Simulation summary

| compound | symmetry | system | theory | E_strained − E_unstrained [meV atom⁻¹] | average in-plane stress (σ_xx + σ_yy)/2 (tensile > 0) [GPa] |
|---|---|---|---|---|---|
| trigonal sodium silver iodide (Na2AgI3) | P-3m1, No. 164 | +1.6% biaxial strain in the (0001) plane | r2SCAN | 1.772 | 0.553 |